DFT results

Q: What does PBEsol ΔSCF on HSE06 geometries give for a Hf atom (bonded to 6 O at 1.96 to 2.15 Å; 5.2 Å from the defect's centre; 1.3 Å into the amorphous HfO2 from the SiO2/HfO2 interface nearest the channel's lower face) at interstitial H (charge +1; 0.2 Å into the amorphous SiO2 from the SiO2/HfO2 interface nearest the channel's lower face) in a stack of HfO₂/SiO₂ bilayer on (110) silicon (remark: atoms' shifts narrowly missed their lab check; one small model of the interface; a final state kept from drawing electrons into an empty level; the frozen core made Hf's shifts 21% too large in test molecules)?
A: The core-level Hf 4f binding-energy shift (relative to the mean line inside the amorphous HfO2 without the defect) is 0.07 eV, the initial-state part of the Hf 4f shift (relative to the mean line inside the amorphous HfO2 without the defect) is -0.05 eV and the final-state (screening) part of the Hf 4f shift (relative to the mean line inside the amorphous HfO2 without the defect) is 0.12 eV.